First-principles data

rhombohedral Bi4Y5S (space group R-3m), spin-orbit: if heavy by the bands' velocities (r²SCAN, with PBEsol's spin-orbit correction) -> Drude plasma frequency from r2SCAN, SOC-corrected where applicable 2.42 eV
orthorhombic Pt3RhW2 (space group Pmn21) by the bands' velocities (r²SCAN, with PBEsol's spin-orbit correction) -> Drude plasma frequency from r2SCAN, SOC-corrected where applicable 3.50 eV
HfGeSi (space group Cmcm), spin-orbit: if heavy by the bands' velocities (r²SCAN, with PBEsol's spin-orbit correction) -> Drude plasma frequency from r2SCAN, SOC-corrected where applicable 3.94 eV
C49 hafnium disilicide (space group Cmcm), spin-orbit: if heavy by the bands' velocities (r²SCAN, with PBEsol's spin-orbit correction) -> Drude plasma frequency from r2SCAN, SOC-corrected where applicable 3.85 eV
Sc2SbTe (space group R-3m), spin-orbit: if heavy by the bands' velocities (r²SCAN, with PBEsol's spin-orbit correction) -> Drude plasma frequency from r2SCAN, SOC-corrected where applicable 4.05 eV
D03 WTa3 by the bands' velocities (r²SCAN, with PBEsol's spin-orbit correction) -> Drude plasma frequency from r2SCAN, SOC-corrected where applicable 8.16 eV
CaIrAl4As2 (space group R-3m), spin-orbit: if heavy by the bands' velocities (r²SCAN, with PBEsol's spin-orbit correction) -> Drude plasma frequency from r2SCAN, SOC-corrected where applicable 2.94 eV
hexagonal tungsten phosphide (space group P-6m2), spin-orbit: if heavy by the bands' velocities (r²SCAN, with PBEsol's spin-orbit correction) -> Drude plasma frequency from r2SCAN, SOC-corrected where applicable 5.94 eV
hexagonal Ta3As2Se (space group P-62m), spin-orbit: if heavy by the bands' velocities (r²SCAN, with PBEsol's spin-orbit correction) -> Drude plasma frequency from r2SCAN, SOC-corrected where applicable 4.03 eV
tetragonal Ta2HfN (space group P4/nmm) by the bands' velocities (r²SCAN, with PBEsol's spin-orbit correction) -> Drude plasma frequency from r2SCAN, SOC-corrected where applicable 4.42 eV
hexagonal Ru7W (space group P-6m2) by the bands' velocities (r²SCAN, with PBEsol's spin-orbit correction) -> Drude plasma frequency from r2SCAN, SOC-corrected where applicable 5.76 eV
tetragonal HfCaSb (space group P4/nmm), spin-orbit: if heavy by the bands' velocities (r²SCAN, with PBEsol's spin-orbit correction) -> Drude plasma frequency from r2SCAN, SOC-corrected where applicable 2.80 eV
rhombohedral Sn4IrNi2 (space group R-3m), spin-orbit: if heavy by the bands' velocities (r²SCAN, with PBEsol's spin-orbit correction) -> Drude plasma frequency from r2SCAN, SOC-corrected where applicable 5.47 eV
tetragonal OsWTa3 (space group I4mm), spin-orbit: if heavy by the bands' velocities (r²SCAN, with PBEsol's spin-orbit correction) -> Drude plasma frequency from r2SCAN, SOC-corrected where applicable 4.32 eV
Mg3Ta4ReAu4 (space group P4/mmm), spin-orbit: if heavy by the bands' velocities (r²SCAN, with PBEsol's spin-orbit correction) -> Drude plasma frequency from r2SCAN, SOC-corrected where applicable 4.51 eV
tetragonal Au6Pd5Sb (space group P4/mmm), spin-orbit: if heavy by the bands' velocities (r²SCAN, with PBEsol's spin-orbit correction) -> Drude plasma frequency from r2SCAN, SOC-corrected where applicable 4.72 eV